First-principles data

Q: What does rev-vdW-DF2//r2SCAN+rVV10 give for CrO<sub>2</sub>Cl<sub>2</sub> on the (101) face of low-cristobalite SiO<sub>2</sub> bearing 4.9 single silanol groups per nm² (not dissociated, surface concentration 0.61E14 cm-2) (remark: the same calculation in r2SCAN+rVV10 missed its lab check)?
A: The E<sub>ads</sub> (negative for stable adsorption) is -0.38 eV.